Computed values

When tetragonal Hf2MnRh [P4/mmm] (ε_[110] = -0.8%, uniaxial) is calculated with r²SCAN (remark: without LO-TO splitting), the highest Γ-point phonon frequency is 247 cm^-1.

We ran r²SCAN on K2Li2ZrSe4 [C2/m] and found that its theoretical E_gap is 1.22 eV.

When cubic Fe4GeSi3 [Im-3m] is calculated with RPA@r2SCAN, the formation energy per atom is -0.15 eV per atom.

We ran r²SCAN on Sc3VRu4 [P4/mmm] and found that its average volume per atom is 15.5 Å^3/atom.

When tetragonal Cu2S4SiSr [I-42m] is calculated with r²SCAN, the density is 3.902 g/cm³, the average nearest-neighbour interatomic distance is 2.294 Å, the unit-cell parameter a is 6.208 Å, the unit-cell edge length c is 8.194 Å and the mean distance between the strontium site and the 4 closest atoms is 2.954 Å. Experiment gives Cu2S4SiSr (trigonal) a density of 3.825 g/cm³ (from X-ray cell).

We ran HISS on cubic CoZn [Pm-3m] and found that its theoretical E_gap is 0.00 eV.

When Ni2AuZn3 [P4/mmm] is calculated with GGA-PBEsol (remark: without LO-TO splitting), the highest Γ-point phonon frequency is 253 cm^-1.

When BiSb3Se6 [Cm] is calculated with DFT-LDA (remark: doubtful: it includes the strain energy of another functional's geometry), the formation energy per atom is -0.22 eV per atom.